[r²SCAN] Nb2O7Ti4 in I4/mmm: density ρ = 5.72 g/cm^3, cohesive energy = 6.72 eV atom⁻¹, Fermi-level density of states = 0.25 per eV per atom
[r²SCAN] CuNbZr2 in P4/mmm: density ρ = 7.50 g/cm^3, Fermi-level density of states = 1.022 per eV per atom